DFT results

Compound & System & Functional & Remark & Result \\
\hline
bismuth metasilicate (100)/strontium bismuth tantalate (100) heterostructure & - & r²SCAN+rVV10 with HSE06 band edges & - & valence band offset (Bi$_2$SiO$_5$ relative to SrBi$_2$Ta$_2$O$_9$) 0.20 eV \\
PtSi(110)//Si$_{0.5}$Ge$_{0.5}$(111) interface, Zr on Pt site & areal density 1.25 × 10¹⁴ cm⁻² & HSE & another sort of site lies lower; the Fermi level reaches a band edge; an idealized interface; the same calculation in r2SCAN failed its lab check & change in n-type Schottky barrier height (doped − undoped) -0.11 eV \\
film of Mg$_3$NF$_3$(100) on barium orthostannate (001) & - & r²SCAN+rVV10 & - & work of separation 2.09 J/m2; minimum distance across the interface d$_{min}$ 1.97 Å; dipole potential step across the interface 0.88 eV \\
film of strontium peroxide (001) on Ca$_3$SnO(100) & - & r²SCAN+rVV10 & - & work of separation 0.69 J/m2; minimum distance across the interface d$_{min}$ 2.28 Å; dipole potential step across the interface -0.11 eV \\
zirconia covered by LuSi$_3$ & - & r²SCAN with HSE06 band edges & a learned potential made the glass; doubtful & Schottky barrier height for holes 4.118 eV \\
indium phosphide (110)/cubic cadmium selenide (110) heterostructure & - & r²SCAN+rVV10 with dielectric-dependent hybrid r²SCAN band edges & - & valence band offset (InP relative to CdSe) 0.54 eV \\
boron arsenide (001)/PtSb interface & - & r²SCAN with HSE06 band edges & this method failed its lab check & Schottky barrier height for electrons 1.34 eV; Schottky barrier height for holes 0.42 eV \\
yttrium(0001) on zinc metatitanate (10$\bar{1}$4) & - & r²SCAN+rVV10 & this method failed its lab check & work of separation 3.05 J/m2; W$_{ad}$ (capped at 2γ_metal) 2.42 J/m2; equilibrium contact angle 0 ° \\
vanadium pentoxide (001)/GST124(0001) heterostructure & - & r²SCAN+rVV10 with HSE06 band edges & - & valence band offset (V$_2$O$_5$ relative to GeSb$_2$Te$_4$) -2.68 eV \\
SiGe(110)/IrGe interface & - & r²SCAN with HSE06 band edges & - & Schottky barrier height for electrons 0.86 eV; Schottky barrier height for holes 0.18 eV \\
gallium arsenide (110)/titanium trialuminide interface & - & r²SCAN with HSE06 band edges & this method failed its lab check & Schottky barrier height for electrons 0.47 eV; Schottky barrier height for holes 0.76 eV \\
film of actinium oxychloride (001) on CdZnTe$_2$(001) [zincblende (100)] & - & r²SCAN+rVV10 & - & work of separation 0.55 J/m2; minimum distance across the interface d$_{min}$ 2.58 Å; dipole potential step across the interface -0.42 eV \\
junction between SiGe (Ge fraction 0.9375) and Zn$_{0.3125}$Mg$_{0.6875}$S$_{0.875}$Te$_{0.125}$, (110) orientation, at the in-plane lattice constant of Ge & - & HSE06 + SOC & - & valence band offset (Si$_{0.0625}$Ge$_{0.9375}$ relative to Zn$_{0.3125}$Mg$_{0.6875}$S$_{0.875}$Te$_{0.125}$) 2.135 eV; theoretical E$_g$(Si$_{0.0625}$Ge$_{0.9375}$) 0.740 eV; theoretical E$_g$(Zn$_{0.3125}$Mg$_{0.6875}$S$_{0.875}$Te$_{0.125}$) 3.169 eV \\
In2Se3-tet on PtSSe & - & r²SCAN+rVV10 with HSE06 band edges & this method failed a lab check: barrier for holes & valence band offset (PtSSe relative to In$_2$Se$_3$-tet) -0.500 eV \\
phosphorus substituted for arsenic at the interface of In$_{0.25}$Ga$_{0.75}$As grown on GaAs(001) & areal density 1.56 × 10¹⁴ cm⁻² & r²SCAN & - & energy of segregation to the interface from within GaAs -0.01 eV; energy of segregation to the interface from within In$_{0.25}$Ga$_{0.75}$As 0.00 eV; energy of partitioning from GaAs into In$_{0.25}$Ga$_{0.75}$As -0.01 eV; change in the band offsets of In$_{0.25}$Ga$_{0.75}$As relative to GaAs 0.00 eV \\
ScPd on 4H-SiC(000-1) & - & r²SCAN & - & interfacial energy per unit area (γ$_{int}$) 1.52 J/m2 \\